Simulation summary

Q: What does HSE06 give for neutral H in an interstitial position in SnSTe (C2, monoclinic) (24-atom cell, from the pure elements) (remark: doubtful: it includes the strain energy of another functional's geometry)?
A: The formation energy is 0.02 eV.

Q: What does r2SCAN give for a neutral Fe antisite on the Co site in FeCo2PtNi4 (P4mm, tetragonal) (32-atom cell, from the pure elements) (remark: doubtful: it includes the strain energy of another functional's geometry)?
A: The formation energy is -0.12 eV.

Task: estimate the PBEsol result for a neutral Cr monovacancy (site 2 of 2) in Cr4InAlC2 (P-6m2, hexagonal) (32-atom cell, from the pure elements) (remark: doubtful).
Answer: formation energy 1.42 eV

Q: What does r2SCAN give for a neutral C-on-Ge antisite (site 3 of 3) in Si7C2Ge5 (C2) (56-atom cell, from the pure elements)?
A: The formation energy is 1.66 eV.

Task: estimate the optPBE-vdW result for a neutral Rh monovacancy in Ti5Rh3 (P63/mcm, hexagonal) (32-atom cell, Ti-rich).
Answer: formation energy 1.58 eV

Q: What does HSE06+D3(BJ) give for neutral Cu in an interstitial position in CdHg2S3 (C2, monoclinic) (24-atom cell, from the pure elements) (remark: doubtful: it includes the strain energy of another functional's geometry)?
A: The formation energy is 1.47 eV.

Q: What does LDA give for a neutral Rb monovacancy in RbHg2InTe4 (I222, orthorhombic) (32-atom cell, from the pure elements) (remark: doubtful: it includes the strain energy of another functional's geometry)?
A: The formation energy is 3.74 eV.

Task: estimate the r2SCAN+rVV10 result for a neutral Cd monovacancy (site 1 of 3) in Cd5HgTe6 (R3, rhombohedral) (24-atom cell, from the pure elements) (remark: doubtful: it includes the strain energy of another functional's geometry).
Answer: formation energy 2.94 eV

Task: estimate the BEEF-vdW result for a neutral As antisite on the P site in In2AlPAs2 (I-4m2, tetragonal) (30-atom cell, from the pure elements) (remark: doubtful: it includes the strain energy of another functional's geometry).
Answer: formation energy 0.14 eV

Task: estimate the SG4 result for a neutral La antisite on the Au site (12-fold site) in LaAu9Zn3 (P-1, triclinic) (26-atom cell, from the pure elements) (remark: doubtful: it includes the strain energy of another functional's geometry).
Answer: formation energy -0.49 eV

Task: estimate the PBEsol result for a neutral Co monovacancy (site 1 of 4) in TiTaCo4Pt2 (Pmm2, orthorhombic) (32-atom cell, from the pure elements).
Answer: formation energy 2.07 eV

Q: What does r2SCAN give for a neutral Al antisite on the Mg site (14-fold site) in CaMg8Al4 (C2/m, monoclinic) (26-atom cell, from the pure elements)?
A: The formation energy is 0.21 eV.